With GGA-PBEsol, we obtain for Co2PdNi (P-6m2) a total magnetic moment per atom of 1.08 μB/atom. Calculations on a slab model of the (10-10) surface of Hf2Si (~12 Å thick, outermost Hf replaced by Ti) with HSE12s yield a total magnetic moment per atom of 0.23 μB/atom. With r²SCAN, we obtain for the (010) surface of KRuO3 (P21/c) (8.2 Å film) (remark: doubtful: two programs disagree under PBEsol) a total magnetic moment per atom of 0.20 μB/atom. With GGA-PBEsol, we obtain for a (101) film of Ti3RuZn2 (about 9 Å thick ({310} on the underlying cubic axes), with Nb for the outermost Ti) a total magnetic moment per atom of 0.10 μB/atom. Calculations on CoCu2Al (11-20) (R3m) (6.5 Å thin film) with r²SCAN yield a total magnetic moment per atom of 0.42 μB/atom. Calculations on the (001) surface of MgMnF4 (C2/c) (5.5 Å film) with HSE yield a total magnetic moment per atom of 0.83 μB/atom. With TPSS, we obtain for MgCr5Te8 (F-43m) a total magnetic moment per atom of 1.14 μB/atom. With HISS, we obtain for Fe2AgS3 (010) (P21/c) (9.2 Å thin film) a total magnetic moment per atom of 0.94 μB/atom. With vdW-DF2, we obtain for Ru2Rh2Co3 (R3m) a total magnetic moment per atom of 0.76 μB/atom. Calculations on Pd5Ni (10-10) (R32) (8.1 Å thin film) with vdW-DF2 yield a total magnetic moment per atom of 0.44 μB/atom. Calculations on Cr2GaN (11-20) (R3m) (4.2 Å thin film) with GAM (remark: doubtful: the cells may be in different spin or electronic states, so their differences needn't come from the stated change) yield a total magnetic moment per atom of 0.86 μB/atom. With HSE, we obtain for TiMnAl2 (P4/mmm) a total magnetic moment per atom of 1.13 μB/atom. With HISS, we obtain for ZrFe4SiGe (Cmmm) a total magnetic moment per atom of 1.62 μB/atom. With GGA-PBEsol, we obtain for Co2Cu2Ni (C2/m) a total magnetic moment per atom of 0.76 μB/atom. With GGA-PBEsol, we obtain for the (110) surface of CrTaC2 (P4/mmm) (10.8 Å film) (remark: doubtful) a total magnetic moment per atom of 0.24 μB/atom. Calculations on Co5Pt2 (001) (C2/m) (11.4 Å thin film) with GGA-PBEsol yield a total magnetic moment per atom of 1.39 μB/atom.